Computed values

## Cs2ThSnS4 (space group P2/m)
GGA-PBEsol results
ε(0): 25